## negatively charged NV center with three back tin atoms in cubic SiC strained by (+0.1%, +0.1%, −1%)
PBE spin-spin tensor results
D value: 1467 MHz

## NV⁻ center in diamond
PBE (216 sites) results
D value: 2320 MHz
¹³C anisotropic hyperfine parameter b (C1 site): 26.3 MHz